Calculated properties

| compound | symmetry | system | functional | distance between Ir and its nearest neighbor O in the +1 charge state [Å] | displacement of Ir from the lattice site in charge state +1 [Å] | distance between Ir and its nearest neighbor O in the 0 charge state [Å] | displacement of Ir from the lattice site in charge state 0 [Å] | distance between Ir and its nearest neighbor O in the -1 charge state [Å] | displacement of Ir from the lattice site in charge state -1 [Å] |
|---|---|---|---|---|---|---|---|---|---|
| Aurivillius-phase SBT | Cmc2₁ | iridium substitutional on bismuth | HSE06 | 1.92 | 0.43 | 1.94 | 0.44 | 1.95 | 0.98 |